Within HSE06, cubic Ce1 Rh1 Te1 (F-43m) is found to have a calculated bandgap of 1.25 eV.

monoclinic Bi3 Hf1 Nb1 O9 (P21) was studied in r2SCAN, where its calculated bandgap equals 3.37 eV.